DFT results

CaYPd4Ga2 in P-6m2 was studied in vdW-DF3-opt1, where its density of electronic states g(E) within roughly 0.4 eV on either side of the Fermi level equals 0.481 states/eV per atom. Within HSE06, Al<sub>3</sub>V<sub>2</sub> in C2/m (remark: doubtful: the average over energy may be far from the value at the Fermi level itself, and can even change the other way) is found to have a density of electronic states g(E) within roughly 0.4 eV on either side of the Fermi level of 0.242 states/eV per atom. Within PET-OMat-S (machine-learned potential), a neutral vacancy on the scandium sublattice (V<sub>Sc</sub>) (4-fold site) in InNSc<sub>2</sub> in Cmcm (32-atom cell, from the pure elements) is found to have a formation energy of 3.17 eV. Al<sub>3</sub>CuPd<sub>2</sub> in P-3m1 was studied in PET-OMat-S (machine-learned potential), where its ΔH<sub>f</sub> equals -0.66 eV per atom.